Computed values

rev-vdW-DF2//r2SCAN+rVV10 run on ZnF2 bulk phase [P42/mnm], etch reaction ZnF2(s) + 2 HCl(g) → ZnCl2(g) + 2 HF(g) (remark: only r2SCAN+rVV10 has a lab check's verdict) finished: overall reaction energy per removed atom = 0.96 eV
ωB97X-D3(BJ) run on gas-phase reaction HfCpCl3 + Si(OOH)(OSiH3)3 → Hf(OOSi(OSiH3)3)Cl3 + CpH, second reactant: a molecular model of a hydroperoxide; surface modeled: silica (remark: the new group bends back onto the metal, which a surface may not allow) finished: new Hf–O bond length in the first product = 2.04 Å, MBO(Hf–O) for the new bond in the first product = 0.79, charge on Hf in the first product from Hirshfeld population analysis = 0.63 e
LAK on r2SCAN geometries run on a-InGaZnO (In:Ga:Zn = 2:1:1), O atom (bonded to 2 In and 2 Zn at 2.07 to 2.18 Å), pristine, quenched model 5 (remark: such values missed their lab check; a learned potential made the glass) finished: ¹⁷O NMR quadrupolar coupling parameter C_Q = -3.20 MHz
ωB97M-V//ωB97X-D3(BJ) run on the gas-phase dissociation WOI → WI + O (remark: not checked against measurements) finished: 0 K bond dissociation energy = 7.38 eV
r2SCAN+rVV10 run on OH-covered Cu2O(100) (5.6 bridging OH per nm²), a model for native Cu oxide, reaction O-H* + Ru(tmm)(CO)3 → O-Ru(CO)3(tmm·H)* (Ru(tmm)(CO)3 = tricarbonyl(trimethylenemethane)ruthenium) at a full inhibitor layer of acetylacetone (enol) (bound by Hacac + OH* → C5H7O2* + H2O; 2.8 per nm²), less one molecule per cell,, cell footprint 1.43 nm² finished: reacting H–C bond distance at the saddle point = 1.44 Å, reacting Ru–O bond distance at the saddle point = 2.20 Å, reacting O–H bond distance at the saddle point = 1.18 Å, reacting Ru–C bond distance at the saddle point = 3.26 Å
r2SCAN ΔSCF on r2SCAN+rVV10 geometries run on clean α-Al2O3(0001) surface, C atom (in C3H9Si; bonded to 3 H and Si; C-Si 1.85 Å; one of 2 alike) of the adsorbed product of the step SiMe3Cl → SiMe3* + Cl*, surface concentration Γ = 0.73 nm⁻² (remark: not checked against measurements; the product may have lower forms) finished: C 1s XPS chemical shift vs. C bonded to 3 H and one Si in gas-phase TMCS = -1.78 eV, initial-state part of the C 1s shift (relative to C bonded to 3 H and Si in gaseous SiMe3Cl) = -0.82 eV, final-state (screening) part of the C 1s shift (relative to C bonded to 3 H and Si in gaseous SiMe3Cl) = -0.96 eV
r2SCAN (VASP) run on Ge [Fd-3m], In on Ge's site at the intrinsic stacking fault on (111), charge -1, relative to its site in the bulk (remark: not checked against measurements) finished: site energy at 0.4 Å from the fault center (hexagonal stacking) = -0.035 eV, site energy at 2.9 Å from the fault center (hexagonal stacking) = -0.027 eV, segregation energy in a cubic-stacked layer 3.7 Å from the fault centre = 0.001 eV, segregation energy in a cubic-stacked layer 10.3 Å from the fault centre = -0.001 eV
DFT-r2SCAN run on polar orthorhombic (Pca21) Hf0.5Zr0.5O2 with Zn on 3.12% of the cation sites and compensating vacancies on 1.56% of the O sites, (111) film at -2% biaxial strain, one quasi-random Zr16Hf15ZnO63 cell, single domain, axis 1 the long one and 3 along the polarization as counted from fluorite (remark: not checked against measurements) finished: elastic stiffness coefficient c11 (Voigt notation) = 397 GPa, elastic stiffness coefficient c22 (Voigt notation) = 400 GPa, elastic stiffness coefficient c33 (Voigt notation) = 394 GPa, elastic stiffness coefficient c23 (Voigt notation) = 136 GPa, elastic stiffness coefficient c13 (Voigt notation) = 127 GPa, elastic stiffness coefficient c12 (Voigt notation) = 160 GPa
RPBE//r2SCAN+rVV10 run on (10-10) face of AlN with one F adsorbed on each topmost Al site and one H on each topmost N site, etch step *Al + *NH + HCl(g) + H2O(g) → *Al-Cl + *NH-H + H2O(g) (HCl splitting its H-Cl bond over Al and NH, with H2O as the proton's relay), computational cell spanning 0.93 nm² in the surface plane (remark: not checked against measurements; other bonds change too) finished: ΔE on going from isolated reactants to isolated products at the preferred site among those tested = 2.00 eV
DFT-PBEsol run on Ru [P63/mmc], random distribution of P on the Ru sublattice, 6.2 for every 100 atomic sites of the perfect crystal finished: atomic RMSD from ideal lattice sites = 0.08 Å, largest principal strain against the perfect crystal at equal volume (in any cell, uncertain by up to 2 points) = 0.3 %
LAK on r2SCAN geometries run on a-InGaZnO (In:Ga:Zn = 10:1:1), O atom (bonded to 3 In and 1 Zn; 3.07 Å from the defect) at interstitial H (charge -1; as a hydroxyl; nearest metals In at 2.6 Å, Ga at 2.7 Å, In at 2.7 Å, In at 3.1 Å and Zn at 3.2 Å) (remark: such values missed their lab check; a learned potential made the glass; metals trap two of the electrons, and in HSE06 such forms are almost never as stable as charge +1; includes a lasting rearrangement of the glass) finished: ¹⁷O NMR quadrupolar coupling parameter C_Q = -1.47 MHz
HSE06-D3(BJ)//r2SCAN+rVV10 run on pristine bixbyite In2O3(111) surface, ligand transfer O* + SF4 → O-SF3* + F*, which hands F to a top In atom (originally bonded to 5 O), simulation cell with a 1.78 nm² cross-section parallel to the surface (remark: not checked against measurements; other bonds change too; the ligand ends on another atom) finished: ΔE from the separated reactants to the product = -2.55 eV